Calculations on a neutral Se-on-Si antisite in CuAlSiSe4 (I-4) (35-atom cell, from the pure elements) with PET-OMat-S (machine-learned potential) yield an energy of formation of 2.43 eV.
Calculations on monoclinic H2MnO2 (#12) with rev-vdW-DF2 yield an a-axis lattice constant of 5.723 Å, a lattice constant b of 3.316 Å and a cell length c of 4.625 Å.
With SevenNet-0 (machine-learned potential), we obtain for orthorhombic YThNi4B4C2 (#65) a polycrystalline shear modulus in the Voigt-Reuss-Hill approximation of 55.90 GPa, a Young's modulus (Voigt–Reuss–Hill average) of 153.3 GPa, a frequency of the highest optical mode at Γ in the computed cell of 1188 cm⁻¹, an E_mix (ref. ThNi2B2C and YNi2B2C, both I4/mmm) of 9.589 meV per atom, a polycrystalline Poisson's ratio ν (Hill average) of 0.371 and a longitudinal sound velocity v_l (polycrystalline) of 5.978 km s⁻¹.
Calculations on S_{P} in rhombohedral boron subphosphide (#166) (1/4 substitution) with DFT-r2SCAN yield an a-axis lattice constant of 5.964 Å, a cell length c of 11.99 Å, an average bond length at the dopant site (3 nearest neighbors) of 1.882 Å and a volume change per atom of 0.879 %.
With DFT-PBE, we obtain for a (001) slab of monoclinic lanthanum orthotantalate (3.8 Å thick layer) an electron affinity (EA) of 1.63 eV.
Calculations on a (10-10) slab of palladium ditelluride (t ≈ 10 Å, outermost Te atoms replaced with S) with DFT-PBE yield an electronic density of states near the Fermi level (within about 0.2 eV) of 0.366 states/eV per atom.
Calculations on a (001) slab of orthorhombic TaW2 (#69) (6.8 Å thick layer) with rev-vdW-DF2 (remark: doubtful: it includes the strain energy of another functional's geometry) yield a surface energy of 3.59 J m-2.
With DFT (LDA), we obtain for a (001) slab of monoclinic TiGe2O6 (#5) (11.6 Å thick layer) a VBM depth below vacuum of 8.59 eV.
With SevenNet-l3i5 (machine-learned potential), we obtain for orthorhombic ordered In0.6Ga0.4As (#44) a formation energy of -0.27 eV/atom.
Calculations on Sn_{Sb} (site 3 of 6) in monoclinic Ga7AsSb6 (#8) (1/18 substitution) with PET-OMat-S (machine-learned potential) yield a ΔE_sub of 0.56 eV.
Calculations on Ga5Sb4As (I-4) with DFT-PBE yield a formation energy of -0.19 eV/atom.
Calculations on N_{O} (site 1 of 2) in rhombohedral ScAl3O6 (#146) (1/24 substitution) with DFT-PBEsol yield a ΔE_sub of 5.37 eV.
Calculations on orthorhombic ordered AlP0.25As0.75 (#25) (-2.4% biaxial strain in the (001) plane) with DFT-r2SCAN yield a calculated maximum bandgap in the neighbourhood of the Fermi energy of 1.408 eV and a calculated occupied-unoccupied gap of 1.408 eV.
Calculations on a sheet of CdSn5O6 (Pmm2) (2 layers) with DFT-r2SCAN (remark: doubtful) yield a VBM depth below vacuum of 3.68 eV.
Calculations on As_{Si} (next to 5 Ge and 5 W) in monoclinic WGeSi (#8) (1/12 substitution) with optB88-vdW (remark: doubtful: it includes the strain energy of another functional's geometry) yield a ΔE_sub of 0.87 eV.
With MACE-MPA-0+D3(BJ) (machine-learned potential), we obtain for neutral V_{Ba} in cubic barium metastannate (supercell size: 40 atoms, reference: pure elements) an energy of formation of 8.51 eV.